Interstitial H neighboring a vanadium atom occupying a Si lattice site in 4H-SiC (P6_3mc) (4H polytype, charge -2, spin 1, on the quasi-cubic site of Si, about Cs symmetry, nucleus: H with 1 V at 1.70 Å and 3 Si at 1.86 to 1.87 Å, part of the defect, 1.7 Å from the atom with the most spin) was studied in HSE06, where its isotropic ¹H HFCC a_iso equals -19.5 MHz, its axial component b of the ¹H hyperfine tensor (with A∥ = a + 2b) equals 14.0 MHz, its Voronoi spin population of the atom equals 0.056 electrons, its spin-up minus spin-down s occupation in the atom's PAW sphere equals -0.010 electrons and its spin-up minus spin-down p occupation in the atom's PAW sphere equals 0.002 electrons.

The H-Ca pair (H_i–Ca_Zr) in monoclinic ZrO2 (charge 0, spin 1/2, about C1 symmetry, nucleus: H with 1 O at 0.98 Å, 1 Ca at 2.21 Å and 1 Zr at 2.45 Å, part of the defect, 3.01 Å from the atom with the most spin) was studied in HSE06 (remark: this charge is never the stable one), where its isotropic ¹H HFCC a_iso equals -0.49 MHz, its axial component b of the ¹H hyperfine tensor (with A∥ = a + 2b) equals 2.17 MHz and its Voronoi spin population of the atom equals 0.000 electrons.

Within DD-PBE0 on HSE06 geometries, the H-Be pair (H_i–Be_Al) in wurtzite AlN (charge -1, spin 1/2, about Cs symmetry, nucleus: H with 3 Al at 1.94 to 2.05 Å and 3 N at 2.01 to 2.14 Å, part of the defect and with the most spin) (remark: this charge is never the stable one) is found to have an isotropic ¹H HFCC a_iso of 1102 MHz, an axial component b of the ¹H hyperfine tensor (with A∥ = a + 2b) of 1.80 MHz and a Voronoi spin population of the atom of 0.526 electrons.